Calculated properties

At the GGA-PBEsol level, Al<sub>3</sub>NiSc<sub>3</sub>Si<sub>2</sub> (P-62m) shows a room-temperature resistivity of 29.2 micro-ohm cm.